At the PBEsol level, LaCoRh [Imma] (remark: not the ground state) shows a softest optical mode frequency at q = 0 (negative if unstable) of 89.41 cm-1.

According to PBEsol, TaRhAl [Imma] has a softest optical mode frequency at q = 0 (negative if unstable) of 54.58 cm-1.